Simulation summary

## AsIInSc in P-6m2, at 3 GPa
rev-vdW-DF2 results
density of states within about 0.2 eV of the Fermi level: 0.514 states/eV per atom

## S$_{5}$SeSn$_{2}$V in P3m1, -0.8% uniaxial strain along [1-100]
rev-vdW-DF2 results
density of states within about 0.2 eV of the Fermi level: 0.236 states/eV per atom
spin polarisation near the Fermi level: 90.67 %
largest spin moment on one atom: 1.163 μB
energy relative to the unstrained cell: 0.475 meV/atom
uniaxial stress, positive in tension: -0.860 GPa

## Pt2ZnCoO4 in P2/m
GGA-PBEsol results
remark: doubtful: the average over energy may be far from the value at the Fermi level itself, and can even change the other way
density of states within about 0.2 eV of the Fermi level: 0.591 states/eV per atom

## AlLi$_{2}$PTe in P4/mmm
revPBE+SOC results
density of states within about 0.2 eV of the Fermi level: 0.210 states/eV per atom

## AlCuGaS$_{4}$, 2D sheet
GGA-PBEsol results
density of states within about 0.2 eV of the Fermi level: 0.328 states/eV per atom

## Au$_{3}$Ge in Fm-3m
TPSS results
density of states within about 0.2 eV of the Fermi level: 0.194 states/eV per atom
mean Fermi velocity: 11.39 10⁵ m/s

## B2 TiRu in Pm-3m
GGA-PBEsol results
density of states within about 0.2 eV of the Fermi level: 0.263 states/eV per atom
mean Fermi velocity: 6.617 10⁵ m/s

## ordered NiGe$_{0.5}$Si$_{0.5}$ in Pmn2$_{1}$, -1% biaxial strain in the (010) plane
optB88-vdW results
density of states within about 0.2 eV of the Fermi level: 0.308 states/eV per atom

## PtSi$_{3}$W$_{2}$ in Cm
WC results
density of states within about 0.2 eV of the Fermi level: 0.462 states/eV per atom

## AgInSn$_{2}$ in P-6m2, -3% uniaxial strain along [11-20]
GGA-PBEsol results
remark: doubtful
density of states within about 0.2 eV of the Fermi level: 0.444 states/eV per atom
energy relative to the unstrained cell: 1.111 meV/atom

## ordered Sn$_{0.4}$Ge$_{0.6}$ in Cm, +2.25% biaxial strain in the (001) plane
r2SCAN+rVV10 results
density of states within about 0.2 eV of the Fermi level: 0.039 states/eV per atom

## In2PN in R3m
GGA-PBEsol results
density of states within about 0.2 eV of the Fermi level: 0.126 states/eV per atom